compound  case  theory  remark  result
GeO2 glass  one H2 molecule, at one cell's bottleneck, in a ring of 9 Ge and 9 O atoms, centred 2.29 Å from the nearest atom of the undisturbed glass, closest contact H to O 2.42 Å  r²SCAN+rVV10  a learned potential made the glass; the top is approximate, as no saddle converged  diffusion jump length λ 6.4 Å; maximum net displacement of a glass atom in the jump over the barrier 0.4 Å; activation energy for that single hop out of the shallower well (coarser computational settings) 0.24 eV; single-hop migration barrier from the deeper site (coarser settings) 0.32 eV
m-ZrO2  F–Nb complex (F_O–Nb_Zr), defect charge +1, S = 1/2, O position (3 × Zr, d_avg = 2.09 Å), ~C1 point symmetry  DD-PBE0 on HSE06 geometries  -  net spin magnetization summed over all F sites 0.03 electrons; net spin magnetization summed over all Nb sites 0.78 electrons; net spin magnetization summed over all O sites 0.16 electrons; net spin magnetization summed over all Zr sites 0.03 electrons